Simulation summary

Calculations on a Vac_V^{0} center in a sheet of VPO5 (28-atom cell) with PBEsol yield a net spin magnetisation per cell of 1 μB and a largest atomic spin magnetic moment of 0.283 μB.
Calculations on a V_Ba^{0} center (site 2 of 2) in Ba3SSe2 (space group C2/c, monoclinic) (36-atom cell) with PBEsol (remark: doubtful: the moment doesn't fit the electron count, so bands are partly filled on this k-mesh) yield a net spin magnetisation per cell of 1.335 μB and a largest atomic spin magnetic moment of 0.241 μB.